At the LDA level, ScAgIn₂ (space group Fm-3m) shows a bulk modulus B_0 of 82 GPa.
According to MACE-MPA-0 (machine-learned potential), GdSnO (space group P4/nmm) has a bulk modulus B_0 of 74 GPa.
At the r2SCAN level, Nb₄Mn₄Ni₄GaSi₃ (space group P-43m) (remark: doubtful) shows a bulk modulus B_0 of 216 GPa.
At the r2SCAN level, La₃Au₂Pb₄ (space group C2/m) shows a bulk modulus B_0 of 55 GPa.